{"formula": "polar orthorhombic (Pca21) HfO2 with Gd on 6.25% of the cation sites and compensating vacancies on 1.56% of the O sites", "case": "(001) film at -1% biaxial strain, one quasi-random Hf30Gd2O63 cell, uniform polarization reversal through the tetragonal structure", "xc": "HSE06 on r2SCAN+rVV10 geometries", "remark": "not checked against measurements; the tetragonal structure is distorted", "switching barrier [meV per formula unit]": 67.7}
{"formula": "wurtzite AlN with Ga on 8.33% of the cation sites and Y on 8.33% of the cation sites", "case": "stress-free, one quasi-random Al40Ga4Y4N48 cell, lowest unconstrained path found for polarization reversal in 48 formula units", "xc": "DFT (LDA)", "remark": "not checked against measurements", "switching barrier [meV per formula unit]": 80.1}
{"formula": "polar orthorhombic (Pca21) ZrO2 with Sr on 6.25% of the cation sites and compensating vacancies on 3.12% of the O sites", "case": "(001) film at +2% biaxial strain, one quasi-random Zr30Sr2O62 cell, lowest unconstrained path found for polarization reversal in 32 formula units", "xc": "HSE06 on r2SCAN+rVV10 geometries", "remark": "not checked against measurements", "switching barrier [meV per formula unit]": 39.0}
{"formula": "wurtzite-structure ZnS with 16.7% of its cation sites occupied by Cd", "case": "stress-free, one quasi-random Zn40Cd8S48 cell, lowest unconstrained path found for polarization reversal in 48 formula units", "xc": "DFT (LDA)", "remark": "not checked against measurements", "switching barrier [meV per formula unit]": 85.2}
{"formula": "polar orthorhombic (Pca21) Hf0.5Zr0.5O2 with Ce on 12.5% of the cation sites", "case": "(001) film at 0% biaxial strain, one quasi-random Hf14Zr14Ce4O64 cell, uniform polarization reversal with the polar and spacer layers swapping roles", "xc": "r2SCAN+rVV10", "remark": "not checked against measurements", "switching barrier [meV per formula unit]": 41.5, "energy of the reversed state relative to the start, with the dopants left in place [meV per formula unit]": 5.3, "spontaneous polarization (half the charge switched along c) [μC/cm²]": 48.1}
{"formula": "Sr-Hf co-doped wurtzite GaN with 12.5% Sr and 12.5% Hf on the cation sites", "case": "stress-free, one quasi-random Ga36Sr6Hf6N48 cell, uniform polarization reversal through the layered hexagonal structure", "xc": "HSE06 on r2SCAN+rVV10 geometries", "remark": "not checked against measurements", "switching barrier [meV per formula unit]": 332.1}
{"formula": "La-substituted wurtzite Zn0.67Mg0.33O (cation-site fraction 4.17%) with compensating cation vacancies (cation-site fraction 2.08%)", "case": "stress-free, one quasi-random Zn29Mg16La2O48 cell, lowest unconstrained path found for polarization reversal in 48 formula units", "xc": "r2SCAN+rVV10", "remark": "not checked against measurements", "switching barrier [meV per formula unit]": 37.9}
{"formula": "polar orthorhombic (Pca21) Hf0.25Zr0.75O2 with La on 6.25% of the cation sites and compensating vacancies on 1.56% of the O sites", "case": "stress-free, one quasi-random Zr23Hf7La2O63 cell, uniform polarization reversal through the tetragonal structure", "xc": "r2SCAN+rVV10", "remark": "not checked against measurements", "switching barrier [meV per formula unit]": 54.0, "energy of the reversed state relative to the start, with the dopants left in place [meV per formula unit]": 42.3, "spontaneous polarization (half the charge switched along c) [μC/cm²]": 46.8}
{"formula": "polar orthorhombic (Pca21) HfO2 with Ba on 6.25% of the cation sites and W on 6.25% of the cation sites", "case": "stress-free, one quasi-random Hf28Ba2W2O64 cell, uniform polarization reversal through the tetragonal structure", "xc": "r2SCAN+rVV10", "remark": "not checked against measurements", "switching barrier [meV per formula unit]": 25.2, "energy of the reversed state relative to the start, with the dopants left in place [meV per formula unit]": -15.8, "spontaneous polarization (half the charge switched along c) [μC/cm²]": 49.9}
{"formula": "Hf0.5Zr0.5O2:(Al,Cl) in the polar Pca2₁ phase, 6.25% cation-site Al and 3.12% anion-site Cl", "case": "stress-free, one quasi-random Hf15Zr15Al2O62Cl2 cell, uniform polarization reversal with oxygen crossing the cation planes, through Pbcm", "xc": "DFT (LDA)", "remark": "not checked against measurements", "switching barrier [meV per formula unit]": 125.5, "energy of the reversed state relative to the start, with the dopants left in place [meV per formula unit]": 0.4, "spontaneous polarization (half the charge switched along c) [μC/cm²]": 71.6}